Computed values

* ordered Cd₀.₂Zn₀.₈Se₀.₈S₀.₂ (space group Imm2, no. 44): DFT-r2SCAN bulk modulus 64 GPa
* ScCu₃Ga₂ (space group P6₃/mmc, no. 194): DFT-r2SCAN shear modulus 55 GPa, Young's modulus 143 GPa
* CdSiAsP (space group I212121): DFT-HSE06 net moment 0.00 μB per atom
* Pt₅ZnGa₂ (space group Cmmm, no. 65): DFT-r2SCAN shear modulus 78 GPa, Young's modulus 209 GPa